Simulation summary

VGaGe(110) surface (space group Fdd2)
functional: r²SCAN
surface formation energy: 1.40 J m⁻²

Cu9Nb8O24 (space group C2/m), (11-2) surface
functional: r²SCAN
surface formation energy: 0.77 J m⁻²